{"compound": "ordered Cd0.2Hg0.8S0.4Se0.6 (100)", "space_group": "I-4m2, tetragonal", "system": "8.5 Å thick film", "method": "LDA", "CBM depth below vacuum [eV]": 4.84}
{"compound": "ordered ZnSe0.6Te0.4 (11-20)", "space_group": "R3m, rhombohedral", "system": "8.2 Å thick film", "method": "vdW-DF", "CBM depth below vacuum [eV]": 3.43}
{"compound": "Mg2VI6", "space_group": "C2/m, monoclinic", "system": "two-dimensional structure, 1-layer", "method": "EV93", "CBM depth below vacuum [eV]": 2.91}
{"compound": "HfMoO4 (110)", "space_group": "I41/amd, tetragonal", "system": "7.0 Å thick film", "method": "HISS", "CBM depth below vacuum [eV]": 1.94}
{"compound": "KScO2 (11-20)", "space_group": "P63/mmc, hexagonal", "system": "4.8 Å thick film", "method": "LDA", "CBM depth below vacuum [eV]": 1.51}
{"compound": "ordered PbS0.4Se0.2Te0.4 (010)", "space_group": "C2/m, monoclinic", "system": "6.5 Å thick film", "method": "HSE06", "CBM depth below vacuum [eV]": 4.10}
{"compound": "arsenic(III) telluride", "system": "two-dimensional structure", "method": "revTPSS", "CBM depth below vacuum [eV]": 4.28}
{"compound": "lanthanum orthoantimonate (001)", "space_group": "C2/c, monoclinic", "system": "8.2 Å thick film", "method": "r2SCAN", "CBM depth below vacuum [eV]": 3.28}
{"compound": "Tl2ZrBr6", "space_group": "R-3, rhombohedral", "system": "two-dimensional structure, number of layers: 2", "method": "mTASK", "CBM depth below vacuum [eV]": 3.26}
{"compound": "Sc2V2O7", "space_group": "C2/m", "system": "(010) surface, 8.9 Å film", "method": "r²SCAN+D3(BJ)", "CBM depth below vacuum [eV]": 3.28}
{"compound": "TaMoReSe6", "system": "bromine incorporated on the selenium sublattice (BrSe) (next to 1 Mo and 2 Re) in a sheet, site fraction 1/18", "method": "MVS", "remark": "doubtful", "CBM depth below vacuum [eV]": 4.44}
{"compound": "LiTbSe2 (11-20)", "space_group": "R-3m, rhombohedral", "system": "6.0 Å thick film", "method": "r2SCAN", "CBM depth below vacuum [eV]": 4.00}
{"compound": "MgNb2S4 (001)", "space_group": "Pnnm, orthorhombic", "system": "6.7 Å thick film", "method": "HISS", "CBM depth below vacuum [eV]": 3.88}
{"compound": "ordered Ba0.2Sr0.8O (010)", "space_group": "C2/m, monoclinic", "system": "7.3 Å thick film", "method": "HSE06", "CBM depth below vacuum [eV]": 0.97}
{"compound": "KGaH2 (001)", "space_group": "Cmcm, orthorhombic", "system": "4.5 Å thick film", "method": "r²SCAN-L", "CBM depth below vacuum [eV]": 1.64}
{"compound": "LiCaCoH6", "system": "slab cut parallel to the (110) plane, ca. 9 Å thick, outermost hydrogen exchanged for fluorine", "method": "r2SCAN", "CBM depth below vacuum [eV]": 3.15}
{"compound": "Ga3PAs2 (010)", "space_group": "Cmc21, orthorhombic", "system": "10.2 Å thick film", "method": "r2SCAN", "CBM depth below vacuum [eV]": 3.80}
{"compound": "KBiTe2", "space_group": "R-3m", "system": "(10-10) surface, 7.8 Å film", "method": "mTASK", "CBM depth below vacuum [eV]": 3.78}
{"compound": "CuNiSbS3 (001)", "space_group": "P212121, orthorhombic", "system": "12.1 Å thick film", "method": "LDA", "CBM depth below vacuum [eV]": 4.64}
{"compound": "KHfO3 (001)", "space_group": "C2/c, monoclinic", "system": "8.3 Å thick film", "method": "r2SCAN", "CBM depth below vacuum [eV]": 1.98}
{"compound": "Ga2AlAs3", "space_group": "C2", "system": "(100) surface, 6.0 Å film", "method": "PBEsol", "CBM depth below vacuum [eV]": 4.91}
{"compound": "BaSrSi (110)", "space_group": "F-43m, cubic", "system": "5.5 Å thick film", "method": "N12-SX", "CBM depth below vacuum [eV]": 1.72}
{"compound": "SrScCuSSe2", "space_group": "Cmcm", "system": "(110) surface, 3.7 Å film", "method": "r2SCAN", "CBM depth below vacuum [eV]": 3.67}
{"compound": "CaY2Se4", "space_group": "Imma", "system": "(110) surface, 8.7 Å film", "method": "r2SCAN", "CBM depth below vacuum [eV]": 3.34}